First-principles data

1. CaBe2Ge2-type Co2ThP2: r²SCAN ΔEf -1.0 eV per atom
2. ZnLa2Si (space group Imm2): r²SCAN plasma frequency 3.42 eV, √⟨v_F²⟩ 4.78 ×10⁵ m/s, product of electrical resistivity ρ and carrier mean free path λ 21.5 ×10⁻¹⁶ Ω m², minimum plasma frequency 3.22 eV, largest intraband plasma frequency 3.74 eV, resistivity–mean free path product along the best axis 18.3 ×10⁻¹⁶ Ω m²
3. NaAuGe (space group Imm2): r²SCAN plasma frequency 4.66 eV, √⟨v_F²⟩ 8.06 ×10⁵ m/s, product of electrical resistivity ρ and carrier mean free path λ 19.1 ×10⁻¹⁶ Ω m², minimum plasma frequency 3.24 eV, largest intraband plasma frequency 5.70 eV, resistivity–mean free path product along the best axis 12.9 ×10⁻¹⁶ Ω m²
4. IrRhY2 (space group P4/mmm): r²SCAN avg. Bader vol. (Y) 14.1 Å³, avg. Bader vol. (Rh) 24.9 Å³, avg. Bader vol. (Ir) 26.7 Å³